First-principles data

Compound	Symmetry	measured	Theory	Total magnetic moment per atom [μB/atom]
Cu$_{4}$SnTe$_{4}$	P$\bar{3}$m1	-	r2SCAN+rVV10	0.00
Co$_{2}$Pd$_{5}$GaS$_{2}$	I4/mmm	-	r2SCAN	0.32
Co$_{2}$MnSi	P4/mmm	Co2MnSi (L2_1, Fm-3m): saturation moment per atom 1.2 μB	r2SCAN	1.25
Rh$_{2}$GeS$_{5}$	P$\bar{1}$	-	r2SCAN	0.00
KTiS$_{2}$	R$\bar{3}$m	-	HSE06	0.00
AgCo(SeO$_{4}$)$_{2}$	C2/m	-	r2SCAN+U	0.00
Ca$_{3}$PtAs$_{2}$	Pnma	-	r2SCAN	0.00
Bi$_{2}$GeTe$_{4}$	R$\bar{3}$m	-	r2SCAN+rVV10	0.00